optB88-vdW//rev-vdW-DF2 run on the reaction AlCl* → Al* + Cl* on Al-terminated NiAl(100) (remark: this method puts whole depositions too far uphill) finished: reaction energy E_rxn, non-interacting separate adsorbates = -0.29 eV
r2SCAN+rVV10//rev-vdW-DF2 run on the reaction Ir(MeCp)* → Ir(cyclo[C(CH2)CHCHCHCH])* + H* on Ir(100) (remark: this method puts whole depositions too far uphill; an adsorbate's ring lies on the surface, and has nearly left its metal) finished: reaction energy E_rxn, non-interacting separate adsorbates = -0.66 eV
r2SCAN+rVV10//rev-vdW-DF2 run on formation of SiI2* and iPr-amd* from SiI2N(C(CH3)(NCH(CH3)2))(CH(CH3)2)* on the CoSi2(110) surface terminated by Co and Si atoms, iPr-amd: N,N'-diisopropylacetamidinate (remark: not checked against measurements; an adsorbate has partly split) finished: reaction energy E_rxn, non-interacting separate adsorbates = -0.39 eV
optB88-vdW//rev-vdW-DF2 run on reaction MoI4* + SiCl3* → MoI3* + SiCl3I* on Mo/Si-terminated tetragonal MoSi2(110) (remark: this method puts whole depositions too far uphill) finished: reaction energy E_rxn, non-interacting separate adsorbates = 0.70 eV